Simulation summary

When melt-quenched amorphous Si–Al–B–Ca–O (14.9 at.% Si, 10 at.% Al, 6.9 at.% B, 6.5 at.% Ca and 61.7 at.% O) is calculated with r²SCAN (remark: a learned potential made the glass), the static dielectric constant is 6.04.

We ran r²SCAN on melt-quenched amorphous Si–Y–O–N (27.1 at.% Si, 8.5 at.% Y, 59.2 at.% O and 5.2 at.% N) (remark: a learned potential made the glass) and found that its static dielectric constant is 7.59.

We ran r²SCAN on amorphous Al50Si50 oxide (remark: a learned potential made the glass) and found that its static dielectric constant is 5.72.

We ran r²SCAN on melt-quenched amorphous Si–B–O (27.3 at.% Si, 7.3 at.% B and 65.5 at.% O) (remark: a learned potential made the glass) and found that its static dielectric constant is 3.70.

We ran r²SCAN on melt-quenched amorphous Si–Mg–B–O–N (25.8 at.% Si, 12.1 at.% Mg, 3.8 at.% B, 36.2 at.% O and 22.2 at.% N) (remark: a learned potential made the glass) and found that its static dielectric constant is 7.57.

When amorphous Si50B27Mg23 oxynitride with 10% N is calculated with r²SCAN (remark: a learned potential made the glass), the static dielectric constant is 5.68.

When amorphous B30Y26Zr24Si20 oxide is calculated with r²SCAN (remark: a learned potential made the glass), the static dielectric constant is 12.2.

We ran r²SCAN on amorphous Sb34Ge5Se56S5 (remark: a learned potential made the glass) and found that its static dielectric constant is 22.2.

When melt-quenched amorphous In–Ge–Hf–Sn–O (21.8 at.% In, 7.8 at.% Ge, 5.2 at.% Hf, 2.2 at.% Sn and 63 at.% O) is calculated with r²SCAN (remark: a learned potential made the glass), the static dielectric constant is 15.0.

We ran r²SCAN on melt-quenched amorphous AsSeS (atomic ratio As:Se:S = 23:39:38) (remark: a learned potential made the glass) and found that its static dielectric constant is 9.31.

When melt-quenched amorphous Al–Ta–Hf–O (23 at.% Al, 10.3 at.% Ta, 2.1 at.% Hf and 64.5 at.% O) is calculated with r²SCAN (remark: a learned potential made the glass), the static dielectric constant is 12.0.

We ran r²SCAN on melt-quenched amorphous Zn–In–O (28.3 at.% Zn, 17.4 at.% In and 54.3 at.% O) (remark: a learned potential made the glass) and found that its static dielectric constant is 12.6.

We ran r²SCAN on amorphous Ge20Sb5Se46Te29 (remark: a learned potential made the glass) and found that its static dielectric constant is 14.2.

When melt-quenched amorphous BN:H (45 at.% B, 40 at.% N and 15 at.% H, mass density 2.668 g cm⁻³) is calculated with r²SCAN (remark: a learned potential made the glass), the static dielectric constant is 8.43.

When melt-quenched amorphous Si–Al–B–O–N (21.5 at.% Si, 8.4 at.% Al, 8.4 at.% B, 48 at.% O and 13.6 at.% N) is calculated with r²SCAN (remark: a learned potential made the glass), the static dielectric constant is 4.91.

When melt-quenched amorphous Ti–Bi–O (30.8 at.% Ti, 3 at.% Bi and 66.2 at.% O) is calculated with r²SCAN (remark: a learned potential made the glass), the static dielectric constant is 31.2.

When amorphous Sb30Ge20Se50 is calculated with r²SCAN (remark: a learned potential made the glass), the static dielectric constant is 21.5.

We ran r²SCAN on melt-quenched amorphous GeSbSe (atomic ratio Ge:Sb:Se = 20:12:68) (remark: a learned potential made the glass) and found that its static dielectric constant is 11.2.

When melt-quenched amorphous Si–Mg–O–N (29.4 at.% Si, 8.3 at.% Mg, 53 at.% O and 9.4 at.% N) is calculated with r²SCAN (remark: a learned potential made the glass), the static dielectric constant is 6.00.

We ran r²SCAN on melt-quenched amorphous Si–B–Y–O–N (20 at.% Si, 9.2 at.% B, 9.2 at.% Y, 49.2 at.% O and 12.3 at.% N) (remark: a learned potential made the glass) and found that its static dielectric constant is 8.29.

When melt-quenched amorphous Si–Al–O–N (33.4 at.% Si, 4.1 at.% Al, 41.2 at.% O and 21.2 at.% N) is calculated with r²SCAN (remark: a learned potential made the glass), the static dielectric constant is 5.70.

When melt-quenched amorphous GeTeSe (atomic ratio Ge:Te:Se = 46:5:49) is calculated with r²SCAN (remark: a learned potential made the glass), the static dielectric constant is 18.5.

We ran r²SCAN on amorphous La92Zr8 oxide (remark: a learned potential made the glass) and found that its static dielectric constant is 26.7.

We ran r²SCAN on melt-quenched amorphous GeTeSe (atomic ratio Ge:Te:Se = 11:49:40) (remark: a learned potential made the glass) and found that its static dielectric constant is 19.4.